First-principles data

B2GP-PLYP-D3(BJ)//ωB97X-D3(BJ) gives gaseous CFI3 (name: fluorotriiodomethane) a vertical IP of 9.08 eV.
HISS gives interstitial H near the Si(001)/Al₂O₃ interface (1.5 Å into the amorphous Al2O3 from interface 2, the lower (001) face of Si against Al2O3, bonded to 1 O at charge +1, bonded to 1 Si at charge -1) (remark: one site in one model; its depth differs with its charge; the same calculation in HSE06 missed its lab check) a thermodynamic charge-state transition energy (+1/-1) from the top of the silicon valence band of 1.10 eV.
ωB97M-V/SMD//B3LYP-D4 predicts that the aqueous cleavage of the Ti-N bond of Ti(OH)3-NHTi(OH)3 (a cluster model of the oxidised surface of a nitride of Ti) by acetic acid (3 further explicit waters, etchant at 1 mol/L, a path on which the metal first binds the new group) (remark: this method missed its lab check; a lower path may exist; the metal has fewer neighbors than in many solids, so may react far more easily than its film; the metal may hold too few waters; ωB97M-V's barriers on metals are below measured ones; forms with a further bridge, which can be much lower, were left out) has a maximum Gibbs energy rise from the reactants or any minimum to a later transition state at 25 °C of 18.5 kJ/mol and a log10 of the pseudo-first-order Eyring rate constant per bond in s⁻¹ at 25 °C and 1 mol/L etchant of 9.6.
r²SCAN+rVV10 predicts that the reaction Cl* → Cl(g) (desorption of a radical) at a surface Ga atom on otherwise H-covered GaN(0001)-2×2 with N adatoms (1.05 nm² cell) (remark: not checked against measurements) has an energy change on desorption of 5.02 eV.
HSE06 on r²SCAN+rVV10 geometries predicts that tetragonal (P42/nmc) ZrO₂:Al with Al at a cation-site fraction of 6.25% and compensating V_O at an O-site fraction of 1.56% (in-plane cell vectors of the polar phase's (111) plane scaled by -2% biaxial strain, own orientation of lowest energy, one special quasi-random Zr₃₀Al₂O₆₃ cell) (remark: not checked against measurements) has a calculated bandgap (counting any defect levels) of 5.4 eV.
LAK on r²SCAN geometries gives an O atom (bonded to 3 In and 1 Zn; 2.88 Å from the defect) at an O vacancy holding one H (charge -1; as H on metal; the missing O was bonded to 3 In; nearest metals Ga at 1.6 Å, In at 2.1 Å, In at 2.1 Å, In at 2.2 Å and In at 3.9 Å) in amorphous mixed oxide of indium, gallium and zinc in the atomic proportions 10:1:1 (remark: such values missed their lab check; a learned potential made the glass; it may ionize in a larger cell; metals trap two of the electrons, and in HSE06 such forms are almost never as stable as charge +1) a ¹⁷O QCC (C_Q) of 2.57 MHz.
r²SCAN+rVV10 predicts that a surface O atom (bonded to Si, and to C of the adsorbate; 0.9 Å below the adsorbate-free surface's top heavy atom) beside reacted acetone (inserted into a surface Si-O bond) on amorphous SiO2 with 4.1 F per nm² (coverage 0.69 per nm²) (remark: one small patch, and a learned potential made the glass; the surface is metastable, as it has a lower form; other products may be lower) has an oxygen–silicon bond length of 1.60 angstrom and a distance from surface O to the bonded C atom of the adsorbate of 1.41 angstrom.
r²SCAN+rVV10 with HSE06 band edges predicts that B on Se's site in 2H-WSe2 (P63/mmc) has an ε(0/-) − Ev of 0.30 eV and an Ec − ε(0/-) of 1.20 eV.
LAK on r²SCAN geometries gives an In atom (bonded to 5 O; 3.82 Å from the defect) at interstitial H (charge -1; as H on metal; nearest metals Zn at 1.8 Å, In at 1.9 Å, Zn at 2.4 Å, In at 3.3 Å and Zn at 3.4 Å) in amorphous mixed oxide of indium, gallium and zinc in the atomic proportions 2:1:2 (remark: such values missed their lab check, which had only other elements; a learned potential made the glass; usually not the lowest form at this charge) a ¹¹⁵In C_Q of 188 MHz.
transition-state theory on PBEsol predicts that a single Ir adatom at an A step (with a square microfacet) of Rh(111) (remark: the same calculation in r2SCAN+rVV10 missed its lab check on barriers; the adatom is metastable, as it's lower once it enters or rearranges the surface) has a single-path hop rate of a step-attached adatom along the step foot at 25 °C of 0.00028 s⁻¹, a single-path hop rate of a step-attached adatom along the step foot at 100 °C of 0.48 s⁻¹, a single-path hop rate of a step-attached adatom along the step foot at 250 °C of 2300 s⁻¹ and a single-path hop rate of a step-attached adatom along the step foot at 400 °C of 260000 s⁻¹.
ωB97X-D3(BJ) gives the transition state of the gas-phase reaction Si(CH3)3(N(CH3)2) + Si(NH2)4 → Si(CH3)3(NH2) + Si(NH2)3(N(CH3)2) (singlet path, step 1 of 2; second reactant: a molecular model of an amino group; surface modeled: silicon nitride) a magnitude of the imaginary wavenumber of 157 1/cm and a net charge of the first reactant fragment from Hirshfeld population analysis of 0.04 e.
transition-state theory on HSE06-D3(BJ)//r²SCAN+rVV10 gives the reaction Ru(PhEt)(Et-chd·H)* + H2 → RuH(PhEt)* + Et-chd·H2 on amorphous TiO2 with 4.1 OH per nm², carrying the product of O-H* + Ru(PhEt)(Et-chd) → O-Ru(PhEt)(Et-chd·H)* (1.46 nm² cell, gas at 10 Pa) (remark: not checked against measurements; a higher saddle may lie on the way; a lower path may exist; one patch of a glass that a learned potential made; the precursor's own reaction is doubtful; the saddle may be that of another motion; with estimated vibrations) a base-10 logarithm of the per-site net rate in s⁻¹ at 150 °C, assuming no competing reactions of -11.0, a base-10 logarithm of the per-site net rate in s⁻¹ at 250 °C, assuming no competing reactions of -8.2, a base-10 logarithm of the per-site net rate in s⁻¹ at 350 °C, assuming no competing reactions of -6.2 and a base-10 logarithm of the per-site net rate in s⁻¹ at 450 °C, assuming no competing reactions of -4.8.